## (110)-oriented Cu2GeHgS2Te2 surface (Fmm2, orthorhombic), 11.6 Å thick
HSE06 results
calculated E_g (direct): 1.389 eV

## CHgN2 (P21/c, monoclinic), substitutional Au on the Hg site, 1-in-8 replacement
HSE06 results
remark: doubtful: a hybrid seldom loses a moment, so this one has probably kept a false state from its start
calculated largest spacing between adjacent energy levels near the Fermi level: 2.936 eV
calculated E_gap (HOMO-LUMO): 0.000 eV
total spin moment m_s of the cell: 0.000 μB
largest single-site spin moment (m_max): 0.061 μB